Simulation summary

CdZnO2 [P3m1], (11-20) facet, 6.9 Å thick film
functional: PBE+D4
VBM depth below vacuum: 5.84 eV

tungsten mononitride [P63mc]
functional: optB88-vdW
density of electronic states g(E) within roughly 0.4 eV on either side of the Fermi level: 0.659 states/eV per atom

2H-cadmium diiodide, sheet, 2L
functional: GGA-PBE
VBM depth below vacuum: 6.25 eV

K8SbP5 [Amm2]
functional: r2SCAN+D3(BJ)
remark: doubtful: it includes the strain energy of another functional's geometry
heat of formation: -0.51 eV/atom

hcp Fe [P63/mmc]
functional: DFT-LDA
density of electronic states g(E) within roughly 0.2 eV on either side of the Fermi level: 1.145 states/eV per atom
Fermi-surface average of vF: 3.810 10⁵ m/s

Si5C2Ge3 [R3m], V_C^{0} (site 2 of 2), supercell size: 30 atoms, reference: pure elements
functional: PET-OMat-S (machine-learned potential)
defect formation enthalpy ΔHf: -1.02 eV

AlV2Re [Fm-3m]
functional: WC
remark: doubtful: it includes the strain energy of another functional's geometry
energy of mixing ΔE_mix (reference states: AlRe3 and AlV3, both in space group Fm-3m): -145.1 meV/atom

MgScAlO4 [R3m], (11-20) facet, 4.9 Å thick film
functional: GGA-PBE
VBM depth below vacuum: 5.35 eV

cubic scandium(III) nitride, (110) facet, 16.0 Å thick film
functional: GGA-PBE
average distance from each atom to its closest neighbor: 2.170 Å
film thickness measured between the outermost atomic centers: 14.16 Å
closest atom–atom distance: 2.108 Å

BaLa2ZrO6 [P21/c], (001) facet, 6.0 Å thick film
functional: GGA-PBE
E_vac − E_CBM: 1.34 eV

ZrPtS2Se2 [Pm]
functional: r2SCAN+D3(BJ)
hole effective mass (harmonic mean over directions): 0.733 mₑ

YSc2InN4 [I4/mmm], (100) facet, 7.0 Å thick film
functional: GGA-PBEsol
E_vac − E_CBM: 2.81 eV